Calculated properties

trigonal Mg$_{3}$AuAg$_{2}$ in P-3m1, neutral missing silver atom (VAg) (site 1 of 3), 36 atoms per supercell / r2SCAN+SOC (remark: doubtful) / density of states N(E) averaged over approximately E$_{F}$ ± 0.4 eV 0.267 states/eV per atom
tetragonal Sc$_{2}$RhIn$_{8}$ in P4/mmm, neutral indium self-interstitial (In$_\text{i}$), 33 atoms per supercell / HSEsol / density of states N(E) averaged over approximately E$_{F}$ ± 0.4 eV 0.353 states/eV per atom
rhombohedral Ta$_{2}$V$_{3}$Co in R-3m, niobium atom occupying a vanadium lattice site (Nb$_\text{V}$), sublattice concentration 1/12 / rev-vdW-DF2 / density of states N(E) averaged over approximately E$_{F}$ ± 0.4 eV 1.112 states/eV per atom
PtAu4Ag in Cmc21 / HISS / density of states N(E) averaged over approximately E$_{F}$ ± 0.4 eV 0.261 states/eV per atom
tetragonal Ba$_{2}$Sr$_{2}$Au$_{2}$O in I4/mmm / PBEsol / density of states N(E) averaged over approximately E$_{F}$ ± 0.4 eV 0.639 states/eV per atom
Y8GaGe3Te4 in R-3m, neutral Ge-on-Te antisite (site 2 of 2), 32-atom cell / vdW-DF3-opt2 / density of states N(E) averaged over approximately E$_{F}$ ± 0.4 eV 0.533 states/eV per atom
NiAg2CuO4 in P2/m, Pt substituting for Ni, 1 in 4 / r2SCAN (remark: doubtful: the cell isn't fully relaxed) / density of states N(E) averaged over approximately E$_{F}$ ± 0.4 eV 0.267 states/eV per atom / spin polarization near E$_{F}$ -4.65 % / total spin magnetic moment of the cell 10.58 μ_B / largest single-site spin moment (m$_{max}$) 1.429 μ_B
tetragonal LaPd$_{5}$Al$_{2}$ in I4/mmm, neutral missing aluminum atom (VAl), 32 atoms per supercell / r2SCAN+D3(BJ)-ATM+SOC / density of states N(E) averaged over approximately E$_{F}$ ± 0.4 eV 0.309 states/eV per atom
La3PbC in R-3m, Bi substituting for Pb, 1 in 7 / PBEsol / density of states N(E) averaged over approximately E$_{F}$ ± 0.4 eV 0.613 states/eV per atom
monoclinic Fe$_{2}$Pt$_{5}$Ni$_{5}$ in C2/m, neutral missing platinum atom (VPt) (next to 8 Ni and 4 Pt), 36 atoms per supercell / r2SCAN / density of states N(E) averaged over approximately E$_{F}$ ± 0.4 eV 0.799 states/eV per atom / spin polarization near E$_{F}$ -56.70 % / total spin magnetic moment of the cell 36.6 μ_B / largest single-site spin moment (m$_{max}$) 3.355 μ_B
tetragonal Ba$_{2}$Ga$_{3}$Al$_{4}$Ge in P-4m2, neutral missing gallium atom (VGa) (4-fold site), 40 atoms per supercell / r2SCAN / density of states N(E) averaged over approximately E$_{F}$ ± 0.4 eV 0.268 states/eV per atom
orthorhombic NbVNi in Amm2, zirconium atom occupying a vanadium lattice site (Zr$_\text{V}$) (site 1 of 3), sublattice concentration 1/12 / r2SCAN+SOC / density of states N(E) averaged over approximately E$_{F}$ ± 0.4 eV 1.092 states/eV per atom
rock-salt HfC in Fm-3m / HSE06 / density of states N(E) averaged over approximately E$_{F}$ ± 0.4 eV 0.100 states/eV per atom
orthorhombic Hf$_{2}$ZrFe$_{6}$Al$_{3}$ in Immm / r2SCAN (remark: doubtful: the cells may be in different spin or electronic states, so their differences needn't come from the stated change) / density of states N(E) averaged over approximately E$_{F}$ ± 0.4 eV 0.899 states/eV per atom / spin polarization near E$_{F}$ -40.77 % / largest single-site spin moment (m$_{max}$) 2.466 μ_B / mixing energy relative to HfFe$_{2}$Al and ZrFe$_{2}$Al in the Fm-3m structure 0.277 meV atom⁻¹
monoclinic ZrNi$_{3}$Ge$_{2}$Si$_{2}$ in Pm / HSE06 / density of states N(E) averaged over approximately E$_{F}$ ± 0.4 eV 0.306 states/eV per atom
MgAuCu2 in P4/mmm, neutral Mg-on-Au antisite, 32-atom cell / HSE06 / density of states N(E) averaged over approximately E$_{F}$ ± 0.4 eV 0.249 states/eV per atom